SnXe7I8F56 in C2/m, (13-1) surface | r2SCAN+rVV10 (remark: perhaps lowered by a distortion) | surface energy: 0.14 J/m2
Ba3(AsO4)2 in R-3m | r2SCAN | bulk modulus: 78 GPa
La2Pd3Cd in #62, (114)-oriented surface | r2SCAN | work function: 3.33 eV
Al3O3N in #166, H_i | r2SCAN | binding energy of one added H atom: -3.21 eV | volume that one added H atom takes up: 2.7 Å³ | change of the cell's net moment with one H atom added: 1 μB
Sc2GeTe4 in #12 | PBEsol | bulk modulus: 40 GPa
ZnGaAsS in R3m | r2SCAN | theoretical least direct gap: 1.49 eV
skutterudite RhSb3 | r2SCAN+rVV10 | bulk modulus: 102 GPa; vs measured: bulk modulus = 95 GPa (skutterudite)
CuNbO3F in #2 | r2SCANh | formation energy: -2.35 eV/atom
AgCu2PS4 in #31, (010)-oriented surface | r2SCAN+rVV10 | semilocal electron affinity: 3.59 eV | semilocal ionisation energy: 5.31 eV
BiCo2O6 in P-31m, (11-22) surface | r2SCAN | surface energy: 0.93 J/m2
1T-VTe2 | vdW-DF-cx | density: 7.03 g/cm³ | energy above competing phases: 25 meV/atom | states at Fermi level: 0.66 per eV per atom
MgS in F-43m | derived from HSE06, and from the study of self-trapping (r2SCAN, with the carrier's self-interaction removed), with any spin-orbit correction | theoretical band gap, with any spin-orbit shift, less the depth of the self-trapped hole's level: 3.59 eV